DFT results

Within r²SCAN, a sheet of PuI3 is found to have an electron affinity of 5.35 eV. A two-dimensional (2D) nanosheet of Ga2InSe2Te was studied in GGA-PBEsol (remark: doubtful), where its electron affinity equals 3.98 eV. A sheet of Ga4TeSeS2 (+1.5% uniaxial strain along a shortest lattice vector) was studied in GGA-PBEsol (remark: doubtful), where its electron affinity equals 4.20 eV. Within SCAN, a two-dimensional (2D) nanosheet of GeS3Sn (+1% in-plane biaxial strain) is found to have an electron affinity of 3.69 eV. Within GGA-PBEsol, a two-dimensional (2D) nanosheet of ordered W0.5Mo0.5S1.5Se0.5 (uniaxial strain of +2% in the sheet plane, transverse to the shortest primitive vector, no Poisson relaxation) (remark: doubtful) is found to have an electron affinity of 4.32 eV. A two-dimensional (2D) nanosheet of ordered GeSe0.5Te0.5 (+0.75% in-plane biaxial strain) was studied in HSE, where its electron affinity equals 3.32 eV. Within HSE, a two-dimensional (2D) nanosheet of I2Mg is found to have an electron affinity of 2.50 eV. A two-dimensional (2D) nanosheet of Br3In2P3Si2 (cell parameters taken from Al2Si2P3Br3) was studied in LDA (remark: doubtful), where its electron affinity equals 4.45 eV.